Simulation summary

An O atom (bonded to 2 Ga and 1 Zn at 1.84 to 2.04 Å) in amorphous InGaZnO4 of low density (4.75 g/cm³) (defect-free, quenched sample 2) was studied in r2SCAN meta-GGA (remark: such values missed their lab check; a learned potential made the glass), where its ¹⁷O quadrupole coupling C_Q (eQV_zz/h) equals 5.42 MHz and its quadrupolar asymmetry equals 0.33.